monoclinic YScIn₂N₄ (P2/m), neutral missing indium atom (site 1 of 2), 32-atom supercell, referenced to the pure elements by rev-vdW-DF2 (remark: doubtful: it includes the strain energy of another functional's geometry) → formation energy 5.13 eV
triclinic In₄Ga₃As₇ (P1), neutral missing gallium atom (site 3 of 3), 28-atom supercell, referenced to the pure elements by HSE06 hybrid DFT → formation energy 4.25 eV
orthorhombic Na₂AgP (Cmcm), neutral silver interstitial, 32-atom supercell, referenced to the pure elements by rev-vdW-DF2 (remark: doubtful: it includes the strain energy of another functional's geometry) → formation energy 1.52 eV
CaIn2SnTe4 (P2/m), neutral Ca interstitial, 32-atom cell, from the pure elements by r2SCAN meta-GGA → formation energy -1.46 eV
Ba6PdN (C2/m), neutral Ba vacancy (14-fold site), 32-atom cell, from the pure elements by WC (remark: doubtful: it includes the strain energy of another functional's geometry) → formation energy 1.69 eV
monoclinic InGaPSb (Cm), neutral missing gallium atom (next to 3 P and 1 Sb), 36-atom supercell, referenced to the pure elements by r2SCAN+D4+SOC (remark: doubtful: it includes the strain energy of another functional's geometry) → formation energy 3.30 eV
triclinic Mo₂NiAl₉ (P1), neutral missing aluminum atom (site 5 of 5), 36-atom supercell, referenced to the pure elements by GGA-PBEsol → formation energy 2.21 eV
KHBrI (Pm), neutral K interstitial, 48-atom cell, from the pure elements by PET-OMat-S (machine-learned potential) → formation energy -1.53 eV
orthorhombic In₄ClI₃ (Cmmm), neutral missing indium atom (next to 2 Cl and 4 I), 32-atom supercell, referenced to the pure elements by GGA-PBEsol (remark: doubtful: the cell's symmetry or starting geometry may have kept it from a lower structure) → formation energy 0.34 eV
orthorhombic calcium titanate (Imma), neutral missing titanium atom, 40-atom supercell, referenced to the pure elements by r2SCAN meta-GGA → formation energy 16.48 eV
trigonal Nb₄VC₂N₃ (P3m1), neutral missing nitrogen atom (site 3 of 3), 40-atom supercell, referenced to the pure elements by r2SCAN+D3(BJ) → formation energy 3.80 eV
Ba2Fe2OSe2F2 (I4/mmm), neutral F vacancy, 36-atom cell, from the pure elements by r2SCAN meta-GGA → formation energy 5.36 eV
tetragonal CaLaZn (I4mm), neutral calcium-on-zinc antisite, 27-atom supercell, referenced to the pure elements by GGA-PBEsol → formation energy 1.43 eV
rhombohedral FeAlF₆ (R-3), neutral missing aluminum atom, 32-atom supercell, referenced to the pure elements by mBEEF (remark: doubtful: it includes the strain energy of another functional's geometry) → formation energy 14.59 eV
monoclinic Ga₃Al₃N₅P (Pm), neutral missing gallium atom (site 2 of 3), 24-atom supercell, referenced to the pure elements by r2SCAN meta-GGA → formation energy 2.33 eV
monoclinic BaSr₃Zn₂ (C2/m), neutral missing strontium atom (site 3 of 3), 36-atom supercell, referenced to the pure elements by r2SCAN+SOC (remark: doubtful: it includes the strain energy of another functional's geometry) → formation energy 1.17 eV
orthorhombic VRuCoPt (Pmmm), neutral platinum-on-vanadium antisite, 32-atom supercell, referenced to the pure elements by MACE-MPA-0 (machine-learned potential) → formation energy 1.65 eV
RbScGeCl6 (P312), neutral Cl vacancy, 27-atom cell, from the pure elements by rSCAN (remark: doubtful: it includes the strain energy of another functional's geometry) → formation energy 3.26 eV
cubic Co₃Si (Pm-3m), neutral missing cobalt atom, 32-site supercell, μ_Co at the Co-rich limit by PET-OMat-S (machine-learned potential) → formation energy 1.11 eV
tetragonal Ga₄BAs₅ (I-4), neutral missing arsenic atom (next to 4 Ga), 40-atom supercell, referenced to the pure elements by PET-OMat-S (machine-learned potential) → formation energy 2.65 eV
monoclinic Cd₂Hg₂ZnS₅ (Cm), neutral missing cadmium atom (site 1 of 2), 50-atom supercell, referenced to the pure elements by r2SCAN+SOC (remark: doubtful: it includes the strain energy of another functional's geometry) → formation energy 3.99 eV
rhombohedral Al₅P₂Sb₃ (R3m), neutral missing phosphorus atom (site 2 of 2), 70-atom supercell, referenced to the pure elements by r2SCAN meta-GGA (remark: doubtful) → formation energy 4.07 eV
tetragonal LuScCu₂O₂Se₂ (P4mm), neutral missing lutetium atom, 32-atom supercell, referenced to the pure elements by PET-OMAD-S (machine-learned potential) → formation energy 6.28 eV
FrHO (Cmc21), neutral Fr interstitial, 36-atom cell, from the pure elements by r2SCAN meta-GGA (remark: doubtful: it includes the strain energy of another functional's geometry) → formation energy 5.97 eV
rhombohedral AgSnBi (R-3m), neutral silver interstitial, 24-atom supercell, referenced to the pure elements by r2SCAN meta-GGA → formation energy 0.37 eV
Ti5Ga3 (C2/c), neutral Ga vacancy (next to 2 Ga and 8 Ti), 32-atom cell, Ga-rich by vdW-DF-C09 (remark: doubtful: it includes the strain energy of another functional's geometry) → formation energy 3.02 eV
monoclinic Ti₅Nb₅Si₆ (Cm), neutral missing silicon atom (site 1 of 4), 48-atom supercell, referenced to the pure elements by GGA-PBEsol → formation energy 3.94 eV
Cd3ZnS2Te2 (P3m1), neutral Zn vacancy, 32-atom cell, from the pure elements by GGA-PBEsol → formation energy 2.41 eV
orthorhombic Pt₃Pd₁₃ (Amm2), neutral platinum-on-palladium antisite (site 7 of 7), 32-site supercell, μ_Pt at the Pt-rich limit by r2SCAN+D3(BJ) (remark: doubtful: it includes the strain energy of another functional's geometry) → formation energy -0.08 eV
tetragonal FeCoSn₄ (I422), neutral tin-on-iron antisite, 24-atom supercell, referenced to the pure elements by HSE06 hybrid DFT (remark: doubtful: it includes the strain energy of another functional's geometry) → formation energy 2.75 eV
tetragonal Ag₁₂CuIn₃ (P4/mmm), neutral oxygen in an interstitial position, 32-atom supercell, referenced to the pure elements by GGA-PBEsol → formation energy -0.11 eV
Al2AsBi (I-42d), neutral As-on-Al antisite, 32-atom cell, from the pure elements by HSE06 hybrid DFT (remark: doubtful: it includes the strain energy of another functional's geometry) → formation energy 1.91 eV